Computed values

CH2CH* → CH2* + CH* on the Mo/Si-terminated tetragonal MoSi2(110) surface | rev-vdW-DF2 (remark: this method missed its lab check) | ETS − EIS, with the adsorbed reactant as initial state: 0.87 eV
the reaction SiH2OC(CF3)(CHC(CF3)(O))* → SiHOC(CF3)(CHC(CF3)(O))* + H* on Rh(100) | optB88-vdW//rev-vdW-DF2 (remark: the same calculation in rev-vdW-DF2 missed its lab check; the saddle is mainly another motion than the bond's breaking; further bonds break past the saddle) | ETS − EIS, with the adsorbed reactant as initial state: 0.04 eV
elementary step Ir(acac)(CO)2* → Ir(acac)(CO)* + CO* on the iridium (111) surface predosed with 7.4 O per nm², 1.61 nm² cell, acac: acetylacetonate | RPBE//rev-vdW-DF2 (remark: the reactant is unbound in this method, so this means little) | ETS − EIS, with the adsorbed reactant as initial state: 0.42 eV
dissociation of adsorbed Ru(CO)5 into adsorbed Ru(CO)4 and CO on the Al-terminated RuAl(100) surface precovered with 14.9 aluminum atoms per nm², simulation cell of 1.61 nm² in the surface plane | RPBE//rev-vdW-DF2 (remark: an adsorbed state may be short-lived; the surface itself rearranges; the layer is metastable; further bonds break past the saddle) | ETS − EIS, with the adsorbed reactant as initial state: 0.11 eV
the reaction Mo(CH2CHCHCH2)3* → Mo(CH2CHCHCH2)2(CH2CHCCH2)* + H* on Mo(110) precovered with 11.4 O per nm², 1.75 nm² cell | r²SCAN+rVV10//rev-vdW-DF2 (remark: the same calculation in rev-vdW-DF2 missed its lab check on clean surfaces' barriers; the layer has a lower arrangement that the search missed; the barrier may be far too high, as the path may not begin at the reactant's lowest pose; the layer rearranges into a higher form than its reference, and a lower one may exist) | ETS − EIS, with the adsorbed reactant as initial state: 1.44 eV
reaction Ti(NH3)CpCl* → Ti(HCl)(NH2)(Cp)* on N/Ti-terminated TiN(100) | RPBE//rev-vdW-DF2 (remark: the path's real top is probably higher; probably too high; only an estimate, as no saddle converged; the top lies below the separated reactants or products) | ETS − EIS, with the adsorbed reactant as initial state: 1.90 eV
cleavage of SiH3Cl* into SiH3* + Cl* on a NiSi2(111) slab terminated by Si and pre-covered by 1.7 PF3 per nm², simulation cell of 1.15 nm² in the surface plane | optB88-vdW//rev-vdW-DF2 (remark: the same calculation in rev-vdW-DF2 missed its lab check on clean surfaces' barriers; only an estimate, as no saddle converged) | ETS − EIS, with the adsorbed reactant as initial state: 0.52 eV | difference in gas-referenced transition-state energy between the covered and clean surfaces (covered − clean): -0.16 eV
the reaction Ni(CH2CHCH2)(Cp)* → Ni(CH2CHCH2)* + (Cp)* on Al-terminated NiAl(100) | optB88-vdW//rev-vdW-DF2 (remark: the same calculation in rev-vdW-DF2 missed its lab check) | ETS − EIS, with the adsorbed reactant as initial state: 0.18 eV | transition-state energy referenced to the vapour-phase reactant: -3.60 eV
the reaction CH3CHCH2* → CH3CHCH* + H* on Al-terminated D023-ZrAl3(110) | r²SCAN+rVV10//rev-vdW-DF2 (remark: the same calculation in rev-vdW-DF2 missed its lab check) | ETS − EIS, with the adsorbed reactant as initial state: 1.24 eV | transition-state energy referenced to the vapour-phase reactant: 0.28 eV
SiClI3(a) → SiI3(a) + Cl(a) on CoSi2(110)-Co/Si | optB88-vdW//rev-vdW-DF2 (remark: the same calculation in rev-vdW-DF2 missed its lab check; a lower path, on which other bonds change too, may exist) | ETS − EIS, with the adsorbed reactant as initial state: 0.47 eV | transition-state energy referenced to the vapour-phase reactant: -0.73 eV
the reaction BH2N(C(CH3)(NCH3))(CH3)* → Me-amd* + BH2* on Ni(111), Me-amd: N,N'-dimethylacetamidinate | RPBE//rev-vdW-DF2 (remark: a lower, chelated state may have been missed) | ETS − EIS, with the adsorbed reactant as initial state: 0.82 eV
cleavage of hydrogen from surface-bound CH2, with CH and H both staying adsorbed, on Ni2Al3(10-11) terminated by aluminum | RPBE//rev-vdW-DF2 | ETS − EIS, with the adsorbed reactant as initial state: 1.39 eV